Computed values

The (001) surface of Fe2Ni3 (Immm) (19.0 Å film) was studied in PET-OMat-S (machine-learned potential), where its surface energy equals 2.45 J/m².